Relaxed structures from a DFT study of CH2CHCH2 adsorbed on Si-terminated PtSi(011) (axes b < a < c) precovered with 12.7 Pt per nm²

They can include metastable forms and reference structures, such as a clean host or a free molecule. Learned potentials proposed many of the starting structures, and made any amorphous part.

A slab (Pt68Si48), relaxed in rev-vdW-DF2 with the first 48 atoms held:
116
Lattice="13.2958 0 0 -5.9615 11.8844 0 0 0 25" pbc="T T F"
Si 6.135 1.099 6
Si 12.101 1.52 6
Si 1.321 4.07 6
Si 7.286 4.491 6
Si -3.494 7.041 6
Si 2.472 7.462 6
Si 4.988 10.012 6
Si -2.342 10.433 6
Pt 3.877 0.831 6.859
Pt 8.06 2.352 6.859
Pt -0.938 3.802 6.859
Pt 3.245 5.323 6.859
Pt 7.544 6.773 6.859
Pt -1.569 8.294 6.859
Pt 2.729 9.744 6.859
Pt 6.912 11.265 6.859
Pt 10.164 0.376 7.21
Pt 1.167 1.826 7.21
Pt 5.35 3.347 7.21
Pt 9.648 4.797 7.21
Pt 0.535 6.318 7.21
Pt 4.834 7.768 7.21
Pt -4.279 9.289 7.21
Pt 0.019 10.739 7.21
Si 7.906 0.108 8.069
Si 10.422 2.658 8.069
Si 3.091 3.079 8.069
Si 5.607 5.629 8.069
Si -1.723 6.051 8.069
Si 0.793 8.601 8.069
Si 6.758 9.022 8.069
Si -4.021 11.572 8.069
Si 4.608 0.151 9.099
Si 7.124 2.701 9.099
Si -0.206 3.122 9.099
Si 2.31 5.672 9.099
Si 8.275 6.093 9.099
Si -2.505 8.643 9.099
Si 3.461 9.065 9.099
Si 5.977 11.615 9.099
Pt 0.567 0.984 9.958
Pt 4.866 2.433 9.958
Pt 9.049 3.955 9.958
Pt 0.051 5.405 9.958
Pt 4.234 6.926 9.958
Pt 8.533 8.376 9.958
Pt -0.58 9.897 9.958
Pt 3.719 11.347 9.958
Pt 11.16 1.973 10.233
Pt 2.152 3.436 10.243
Pt 6.348 4.95 10.224
Pt -2.657 6.415 10.236
Pt 1.527 7.909 10.227
Pt 5.822 9.378 10.249
Pt -3.284 10.89 10.241
Pt 6.971 0.465 10.258
Si -1.888 4.251 11.134
Si 6.578 7.22 11.145
Si 1.777 10.181 11.127
Si 2.919 1.279 11.162
Si 8.872 1.706 11.202
Si 4.031 4.696 11.183
Si -0.758 7.647 11.206
Si 7.719 10.629 11.189
Si 4.512 10.57 12.24
Si -0.393 1.272 12.346
Si 5.564 1.598 12.274
Si 0.739 4.626 12.298
Si 3.273 7.19 12.322
Si 9.209 7.57 12.262
Si -1.569 10.162 12.329
Si 8.056 4.186 12.354
Pt 1.617 2.457 12.842
Pt 5.652 3.898 12.785
Pt 10.046 5.399 12.795
Pt -3.967 9.839 12.846
Pt 10.482 0.969 12.857
Pt 0.859 6.917 12.859
Pt 5.277 8.372 12.856
Pt 0.461 11.296 12.854
Pt 3.649 0.418 13.25
Pt -1.207 3.41 13.234
Pt 7.289 6.361 13.226
Pt 2.588 9.367 13.185
Pt 7.821 2.015 13.329
Pt 3.051 5.065 13.339
Pt -1.762 8.027 13.344
Pt 6.765 11.01 13.338
Si 9.335 0.466 14.872
Si 4.636 3.57 14.867
Pt 8.523 4.431 14.89
Pt 0.061 1.654 14.99
Si -0.232 6.611 14.957
Pt 3.786 7.546 15.008
Si 8.566 9.356 15.028
Si 1.163 10.012 15.093
Pt -1.126 10.533 15.055
Si 2.308 0.921 15.297
Si 6.017 6.813 15.336
Si 10.844 3.652 15.412
Pt -2.484 6.034 15.421
Pt 6.194 9.22 15.533
Pt 2.356 3.342 15.563
Pt -0.188 4.319 15.593
Pt 11.452 0.009 15.714
Pt 7.098 0.454 15.659
Pt 4.559 1.373 15.665
Pt 8.314 7.112 15.652
Pt 3.42 10.135 15.708
Pt 1.838 6.094 15.955
Pt -2.725 8.665 15.991
Pt 6.565 3.201 16.124
Pt -5.128 11.267 16.219
Pt 9.255 2.254 16.3
Pt 4.583 5.31 16.341
Pt 0.108 8.396 16.348
